Compound & System & Method & Remark & Film energy relative to the wurtzite-type film [meV per formula unit] \\
\hline
layered hexagonal phase of GaN containing calcium at 8.33% and zirconium at 8.33% of the cation sites, constrained to stay flat & wz (0001) in-plane lattice, ε$_{∥}$ = +2%, 1 SQS, Ga$_{40}$Ca$_{4}$Zr$_{4}$N$_{48}$ & r2SCAN+rVV10 & not checked against measurements & 343.2 \\
layered hexagonal (held flat) GaN with In on 8.33% of the cation sites & clamped to the wurtzite phase's (0001) plane at +3% biaxial strain, one quasi-random Ga44In4N48 cell & DFT (LDA) & not checked against measurements & 425.0 \\
layered hexagonal (held flat) Al0.75Sc0.25N with O on 6.25% of the anion sites and compensating vacancies on 2.08% of the cation sites & clamped to the wurtzite phase's (0001) plane at -3% biaxial strain, one quasi-random Al35Sc12N45O3 cell & DFT-PBEsol & not checked against measurements & 462.5 \\
layered hexagonal phase of AlN containing magnesium at 16.7% and zirconium at 16.7% of the cation sites, constrained to stay flat & wz (0001) in-plane lattice, ε$_{∥}$ = +2%, 1 SQS, Al$_{32}$Mg$_{8}$Zr$_{8}$N$_{48}$ & DFT-PBEsol & not checked against measurements & 107.5 \\
layered hexagonal phase of AlN containing magnesium at 16.7% and hafnium at 16.7% of the cation sites, constrained to stay flat & wz (0001) in-plane lattice, ε$_{∥}$ = -2%, 1 SQS, Al$_{32}$Mg$_{8}$Hf$_{8}$N$_{48}$ & HSE06 on r2SCAN+rVV10 geometries & not checked against measurements & 401.0 \\
layered hexagonal phase of GaN containing magnesium at 8.33% and hafnium at 8.33% of the cation sites, constrained to stay flat & wz (0001) in-plane lattice, ε$_{∥}$ = +2%, 1 SQS, Ga$_{40}$Mg$_{4}$Hf$_{4}$N$_{48}$ & HSE06 on r2SCAN+rVV10 geometries & not checked against measurements & 351.3 \\